Simulation summary

r2SCAN gives Cu₃Ag (#139) a g(E_F) of 0.28 per eV per atom. r2SCAN+rVV10 gives Ca2AuBi (P4/mmm) a g(E_F) of 0.27 per eV per atom. r2SCAN gives VW₂Mo (#71) a g(E_F) of 0.43 per eV per atom. r2SCAN gives Mg₃Rh (#185) a g(E_F) of 0.41 per eV per atom. r2SCAN+rVV10 predicts that Hg3GaI (P1) has a g(E_F) of 0.18 per eV per atom. r2SCAN gives BaMgAuZn₂ (#44) a g(E_F) of 0.60 per eV per atom. r2SCAN+rVV10 gives La₂NiP (#63) a g(E_F) of 0.56 per eV per atom. r2SCAN predicts that V₂Co₃Ni₃ (#47) has a g(E_F) of 0.58 per eV per atom. r2SCAN predicts that Cu₄In (#74) has a g(E_F) of 0.30 per eV per atom. r2SCAN gives CoNiPd₂ (#123) a g(E_F) of 1.20 per eV per atom. r2SCAN gives SrLaIr (#11) a g(E_F) of 0.43 per eV per atom. r2SCAN gives TaPd₆Sn (#123) a g(E_F) of 0.43 per eV per atom. r2SCAN predicts that SrAgAl₄ (#63) has a g(E_F) of 0.23 per eV per atom. r2SCAN predicts that Pr₃Ag₄Sn₄ (#71) has a g(E_F) of 0.20 per eV per atom. r2SCAN predicts that Pd₆CuSb (#123) has a g(E_F) of 0.66 per eV per atom. r2SCAN gives Y₂Mn₂Ge₂C (#12) a g(E_F) of 0.41 per eV per atom. r2SCAN predicts that MnNi5Pt2 (Pbam) has a g(E_F) of 0.75 per eV per atom. r2SCAN predicts that MgTi₄Ni₅ (#123) has a g(E_F) of 1.05 per eV per atom. r2SCAN predicts that CmNi₂Pt₃ (#191) has a g(E_F) of 0.85 per eV per atom. r2SCAN gives IrGe₄ (#152) a g(E_F) of 0.23 per eV per atom. r2SCAN predicts that Sc₅Zr₅Sn₆ (#38) has a g(E_F) of 0.46 per eV per atom. r2SCAN+rVV10 gives Ba₂MgPd₃Sb₄ (#115) a g(E_F) of 0.34 per eV per atom. r2SCAN gives Cu₂IrO₆ (#58) a g(E_F) of 0.51 per eV per atom. r2SCAN predicts that Y₇Ru₂Bi₂ (#44) has a g(E_F) of 0.61 per eV per atom. r2SCAN gives V₄CoAuC₂ (#187) a g(E_F) of 0.70 per eV per atom. r2SCAN predicts that LaY₆Ni₃ (#36) has a g(E_F) of 0.77 per eV per atom. r2SCAN predicts that Sr₅Ga₂Al₃Sn (#187) has a g(E_F) of 0.37 per eV per atom. r2SCAN gives Y₂Ga₂Al (#71) a g(E_F) of 0.61 per eV per atom. r2SCAN gives RhTi6S12 (C2/m) a g(E_F) of 0.29 per eV per atom. r2SCAN gives Cr₂Pd₅Pt₅ (#12) a g(E_F) of 1.23 per eV per atom. r2SCAN predicts that CaCuSb₂ (#129) has a g(E_F) of 0.40 per eV per atom. r2SCAN predicts that Sc4MgRh2 (R-3m) has a g(E_F) of 0.76 per eV per atom.